crystal & space group & case & method & defect formation energy [eV] \\
\hline
RbThCuS$_{3}$ & Cmcm & neutral H interstitial, supercell size: 36 atoms, reference: pure elements & DFT (PBEsol) & 1.70 \\